Simulation summary

With PBEsol, we obtain for amorphous Ni48Al12O40 (melt-quenched, begun with parallel moments) (remark: its elements have begun to separate, so it may depend on the cell's size; a learned potential made the glass) a shortest distance from Al to the nearest Al of 2.64 Å, a shortest distance from Al to the nearest O of 1.70 Å, a shortest distance from Al to the nearest Ni of 2.45 Å, a shortest distance from O to the nearest O of 2.36 Å, a shortest distance from O to the nearest Ni of 1.75 Å and a shortest distance from Ni to the nearest Ni of 2.23 Å.

With PBEsol, we obtain for randomly distributed Al vacancies in ruthenium aluminide [Pm-3m] (starting from ferromagnetic order, with defects on 6% of aluminum positions, or 2.8 out of 100 sites in the crystal) (remark: relaxed without spin) a shortest distance from Al to the nearest Al of 2.84 Å, a shortest distance from Al to the nearest Ru of 2.49 Å and a shortest distance from Ru to the nearest Ru of 2.41 Å.